DFT results

We ran Eliashberg theory (on r2SCAN's linear response, with PBEsol's spin-orbit correction) on SrPd4Sb2 (P42/mnm) and found that its r2SCAN electronic specific heat coefficient γ, including any spin-orbit correction is 9.96 mJ/(mol K²), its Tc (anisotropic Eliashberg, r2SCAN, any SOC correction included) is 0.1 K, its EPC constant λ is 0.36, its Tc (isotropic Migdal–Eliashberg) is 0.0 K, its r2SCAN λ⟨ω²⟩ with spin-orbit correction where applied is 54 meV² and its α²F-weighted log-average phonon energy from r2SCAN, including any correction for SOC is 10.3 meV.
We ran revTPSS on Ti2Ni-type Mg₂Pd and found that its formation energy per atom is -0.47 eV per atom.
When La₆MoO₁₂ (R3̄) is calculated with phonons at Γ and the response to a field (r2SCAN), the relative permittivity εr (static, AMSET input) is 31.5 and the effective polar optical phonon energy ħω_po is 64 meV.
We ran rev-vdW-DF2 on Ge2Te3 (C2/m) and found that its formation energy per atom is 0.05 eV per atom.
We ran r²SCAN on Dy₉B₅S₂₁ (R3) (remark: 4f levels left out) and found that its calculated bandgap is 1.80 eV.
We ran the Boltzmann equation for a metal (on r2SCAN's electron-phonon coupling, with PBEsol's spin-orbit correction) on Ca₂NiRhSn₂ (Pmc2₁) and found that its electron mean free path λ at 300 K (r2SCAN, with any SOC correction) is 5.1 nm, its resistivity due to electron-phonon scattering at 300 K is 46.35 μΩ·cm, its ρ(300 K) for 8 nm × 8 nm wire (r2SCAN, SOC-corrected where applicable) is 39.6 μΩ·cm, its τ_Drude (300 K, r2SCAN, SOC-corrected where applicable) is 11.1 fs, its resistivity anisotropy ρ_max/ρ_min (r2SCAN, with any spin-orbit correction) is 2.58 and its minimum over directions of the phonon-limited resistivity ρ at 300 K (r2SCAN, with SOC correction if any) is 27.81 μΩ·cm.
We ran r2SCAN+U on Li₂NiO₂F (C2/m) and found that its formation energy per atom is -2.06 eV per atom.
When CdCr2Te4 (Fd-3m) is calculated with r²SCAN, the volume is 28.4 Å³ per atom.
We ran HSE06 on Zr₃SnO₈ (I4̄2m) and found that its HSE06 maximum zone-center phonon frequency without the non-analytical term correction is 732 1/cm, its integrated molar absorption coefficient of the strongest IR line at the HSE06 level is 3383 km/mol per formula unit, its total IR intensity per unit volume (HSE06) is 97.58 km/mol per Å³ and its strongest IR line intensity normalized to the sum of all IR intensities, calculated with HSE06 is 26 %.
When LaCoGe₃ (I4mm) is calculated with r²SCAN, the ω_max(Γ) without LO-TO splitting is 269 1/cm, the lowest optic-mode frequency ω_opt,min is 105 1/cm and the in-phase vibration frequency of La and its periodic replicas is 109.9 1/cm.
When BaGa₂SiS₆ (P1) is calculated with r²SCAN, the crystallographic density Dx is 3.55 g/cc, the energy relative to the most stable decomposition products is -13 meV/atom and the energy of cohesion is 4.24 eV per atom. In the lab, BaGa2SiS6 (trigonal, R3) shows a density of 3.622 g/cm³ (calculated from lattice parameters, X-ray).
When HfCl (R-3m) is calculated with r2SCAN+D4, the crystallographic density Dx is 8.04 g/cc, the energy relative to the most stable decomposition products is -132 meV/atom and the D(EF) is 0.17 per eV per atom.
When the (101) surface of Nb3P (I-4) is calculated with r²SCAN, the E_surf is 2.35 J m⁻².
When SrCd₃O₄ (Imm2) is calculated with r²SCAN, the calculated min. direct gap is 0.90 eV.
When VPtAl (P6₃/mmc) is calculated with r²SCAN, the crystallographic density Dx is 10.29 g/cc, the energy relative to the most stable decomposition products is 39 meV/atom, the energy of cohesion is 5.42 eV per atom and the D(EF) is 0.79 per eV per atom.
We ran HSE06 on ZnBeO₂ (Pna2₁) and found that its calculated bandgap is 4.77 eV.